First-principles data

Q: What does HSE give for the point defect Ga_Y in orthorhombic GaS6Y3 (space group Cmc2_1, No. 36) (Wyckoff 8b, (x, y, z) = (0.18, 0.4, 0.09)) (remark: further charges may be stable)?
A: The transition level above valence band (+2/0) is 1.19 eV, the transition level below conduction band (+2/0) is 1.91 eV, the transition level above valence band (0/-2) is 2.29 eV and the transition level below conduction band (0/-2) is 0.80 eV.